DFT results

formula	system	theory	remark	maximum attractive force on the departing HF [eV/Å]	height gain of the HF at peak restoring force [angstrom]	polar angle of the HF flight direction upon escape from the surface [degrees]	E_trans,∥(HF) on clearing the surface [eV]	internal kinetic energy of HF at the moment of escape [eV]	total kinetic energy of the slab atoms at the moment the HF comes clear [eV]
free-OH-terminated a-SiO₂, reconstructed, then dosed with HF at 5.5 nm⁻²	recoil ejection of HF from the surface, non-covalently held HF, kicked as one body along the outward normal with 1.144 eV, F depth 2.78 Å from the topmost atom, 1.45 nm² cell, 0 K, one trajectory	r2SCAN molecular dynamics	may be off, as the trajectory didn't conserve energy well; a learned potential made the glass	0.34	0.440	46	0.17	0.00	0.20